DFT results

8H-zinc sulfide (P6$_{3}$mc), (0001) plane strained biaxially by +2.4%
functional: r2SCAN
(0001) out-of-plane strain: -1.392 %